Computed values

| formula | system | theory | remark | result |
|---|---|---|---|---|
| NH₂/NH-terminated β-Si₃N₄(0001) (6.0 and 6.0 nm⁻², respectively) | etch step (*N)2SiF2 + Cl2(g) → (*N)SiClF2 + *NCl (Cl2 breaking the Si-N back bond; once the site has reacted with 1 HF; the site also has a dative bond to *NH2), 1.50 nm^2 surface supercell | rev-vdW-DF2//r²SCAN+rVV10 | not checked against measurements | adsorption energy before reaction (negative if bound) -0.59 eV; reaction energy with the separated reactants as the zero of energy 0.78 eV |
| CH3C adsorbed on Rh(211) | - | rev-vdW-DF2 | - | minimum adsorbate–surface C–Rh distance 1.97 Å; carbon–carbon bond length in the adsorbate 1.50 Å; d(C–H) in the adsorbate 1.10 Å |
| BPSG dielectric containing three boron and two phosphorus atoms per 14 silicon atoms (represented by Si₂₈B₆P₄O₇₅) | one triplet O2 molecule, at the minimum-energy site of one simulation cell, centre 3.11 Å from the closest atom of the guest-free glass, closest contact O···O = 3.05 Å | rev-vdW-DF2 on r²SCAN+rVV10 geometries | not checked against measurements; the glass is a bond-switching model; the search can miss sites where the gas takes an electron or reacts | solution energy E_sol (gas-phase reference, negative = bound) -0.26 eV |
| (2×1)-reconstructed Si(100) carrying one H on every dimer atom | etch step H2O2(g) → H2O (near the surface, with no covalent bond to it) + O (on the site's own Si and its neighbour Si), with the surface's Si-Si parted (the first reaction of H2O2 near the Si-Si back bond of (*O)(*Si)(*SiH)SiH; O inserted in one of its back bonds), 1.18 nm^2 surface supercell | transition-state theory on RPBE//r²SCAN+rVV10 | r2SCAN+rVV10 missed its lab check on barriers; another bond may react more easily | log10 of the gas-surface reaction rate per open site in s⁻¹ at 1 Torr and 25 °C, gas phase as the initial state -7.6; log10 of the gas-surface reaction rate per open site in s⁻¹ at 1 Torr and 250 °C, gas phase as the initial state -3.4; log10 of the gas-surface reaction rate per open site in s⁻¹ at 1 Torr and 600 °C, gas phase as the initial state -0.9 |
| a-InGaZnO₄ model prepared by cooling at 3 K/ps | Zn atom (bonded to 4 O; 3.79 Å from the defect) at an O vacancy (charge +2; the missing O was bonded to 3 Ga; nearest metals Ga at 1.7 Å, Ga at 2.1 Å, Ga at 2.7 Å, Ga at 2.7 Å and In at 3.3 Å) | LAK on r²SCAN geometries | such values missed their lab check; a learned potential made the glass; includes a lasting rearrangement of the glass | C_Q (e²qQ/h) of ⁶⁷Zn 14.4 MHz |
| one O atom filling a single Pt vacancy 4.0 Å beneath the Si-terminated (011) facet of PtSi | indexed with b < a < c, O off-site after relaxation | BEEF-vdW on rescaled rev-vdW-DF2 geometries | the same calculation in rev-vdW-DF2 missed its lab check on pure metals | substitution energy ΔE_sub (O reservoir: H₂O gas minus H₂, Pt reservoir: solid Pt) 1.32 eV |
| the gas-phase dissociative ionization e⁻ + HfFCl3 → HfFCl2⁺ + Cl + 2 e⁻ | - | CCSD(T)//ωB97X-D3(BJ) | not checked against measurements | reaction threshold energy from thermochemistry at 0 K 13.11 eV |
| TiN(111), with a full layer of O in the places of the next N, and H on one O in three | surface Ti atom (bonded to 3 O, and to 2 O of the adsorbate; 0.8 Å above the adsorbate-free surface's top heavy atom) beside reacted O3 (split into O (on Ti) and O2 (on Ti)), coverage 1.08 per nm² | r²SCAN+rVV10 | an idealized termination; other products may be lower | distance from Ti to its nearest bonded O neighbour 1.87 Å; d_max(Ti–O) 2.14 Å; shortest surface–adsorbate Ti–O distance 1.81 Å; maximum bond length r_max(Ti–O_ads) 1.84 Å |
| a-InGaZnO (In:Ga:Zn = 1:1:2) | Zn atom (bonded to 6 O; to 5 O without the defect; 2.66 Å from the defect) at interstitial H (charge +1; as a hydroxyl; nearest metals In at 2.5 Å, In at 2.6 Å, Zn at 2.7 Å, In at 2.8 Å and Zn at 2.8 Å) | r2SCAN meta-GGA | not checked against measurements; a learned potential made the glass; without the cell's charged background, about 0.2 eV higher per unit of positive charge; with the core hole its sign may differ | Zn 1s BE shift (initial state only) vs. mean Zn BE of the defect-free film -0.22 eV; Zn 1s binding energy shift in the initial-state approximation, relative to the same atom without the defect 0.18 eV |
| a-InGaZnO (In:Ga:Zn = 2:3:1) | In atom (neighbours O at 2.08, 2.13, 2.14, 2.25, 2.27 and 2.33 Å; nearest metal Ga at 3.18 Å; 4.26 Å from the defect) at an O vacancy holding one H (charge 0; as H on metal; the missing O was bonded to 1 In and 2 Ga; nearest metals In at 1.8 Å, Ga at 1.9 Å, Ga at 2.4 Å, Zn at 2.8 Å and In at 3.0 Å) | r2SCAN meta-GGA | a learned potential made the glass; this form is never the stable one in HSE06 | site-projected s spin magnetisation (PAW sphere) 0.002 electrons; on-site p spin magnetisation within the PAW radius 0.002 electrons; d-orbital spin population in the atom's PAW sphere 0.001 electrons |
| C dangling bond (backed by three C, a C on a Si site of the top layer) with added F near the interface of SiO2 on the polar faces of 4H-SiC (model 4) | 1.1 Å from the SiO₂/4H-SiC(0001) Si-face interface (interface 1), on the 4H-SiC side | HSE06 hybrid DFT | one site in one model | total spin magnetic moment (q = 0) 0.00 μ_B; shortest bond distance from the F atom, to a neighbouring C, charge state 0 1.385 Å; IAO partial charge on F (charge state 0) -0.31 e |
| the gas-phase dissociative ionization e⁻ + Ru(C2H4)(CO)2 → Ru(C2H4)(CO) + CO⁺ + 2 e⁻ | - | PBE0-D3(BJ)//ωB97X-D3(BJ) | not checked against measurements; a ground state's spin is unsure | reaction threshold energy from thermochemistry at 0 K 16.00 eV |